First-principles data

PBEsol+D3(BJ) predicts that AgBi3O6 in P2/m (remark: doubtful) has a mean electron mass of 5.02 m_e.

WC gives ordered AlAs0.5Sb0.5 in Pmn2_1 a mean electron mass of 0.34 m_e.